An In atom (bonded to 6 O; to 7 O without the defect; 2.64 Å from the defect) at interstitial H (charge -1; as a hydroxyl; nearest metals In at 2.5 Å, In at 2.6 Å, In at 2.8 Å, In at 3.0 Å and In at 3.3 Å) in amorphous In-Ga oxide (In:Ga = 3:1) was studied in LAK on r2SCAN geometries (remark: such values missed their lab check, which had only other elements; a learned potential made the glass; it may ionize in a larger cell; metals trap two of the electrons, and in HSE06 such forms are almost never as stable as charge +1), where its C_Q (e²qQ/h) of ¹¹⁵In equals 80 MHz.

An In atom (bonded to 5 O; 3.68 Å from the defect) at interstitial H (charge +1; as a hydroxyl; nearest metals In at 2.6 Å, Zn at 2.6 Å, In at 2.7 Å, In at 2.7 Å and In at 3.0 Å) in In-Zn-O in the amorphous phase (In:Zn at. ratio 2:1) was studied in HSE06 on r2SCAN geometries (remark: such values missed their lab check, which had only other elements; a learned potential made the glass; includes a lasting rearrangement of the glass), where its C_Q (e²qQ/h) of ¹¹⁵In equals 197 MHz.

An In atom (bonded to 5 O; 3.41 Å from the defect) at interstitial H (charge -1; as a hydroxyl; nearest metals Zn at 2.2 Å, In at 2.3 Å, In at 2.6 Å, In at 2.8 Å and In at 3.4 Å) in In-Zn-O in the amorphous phase (In:Zn at. ratio 5:1) was studied in r2SCAN (remark: such values missed their lab check, which had only other elements; a learned potential made the glass; it may ionize in a larger cell; metals trap two of the electrons, and in HSE06 such forms are almost never as stable as charge +1), where its C_Q (e²qQ/h) of ¹¹⁵In equals -65 MHz and its EFG asymmetry parameter η equals 0.20.

An In atom (bonded to 5 O and 1 H; to 5 O without the defect; 2.18 Å from the defect) at interstitial H (charge -1; as H on metal; nearest metals In at 1.8 Å, In at 2.2 Å, In at 2.8 Å, Ga at 3.6 Å and In at 3.6 Å) in amorphous In-Ga-Zn oxide (In:Ga:Zn = 3:1:1) was studied in HSE06 on r2SCAN geometries (remark: such values missed their lab check, which had only other elements; a learned potential made the glass; the structure isn't a minimum in HSE06; usually not the lowest form at this charge; includes a lasting rearrangement of the glass), where its C_Q (e²qQ/h) of ¹¹⁵In equals -276 MHz.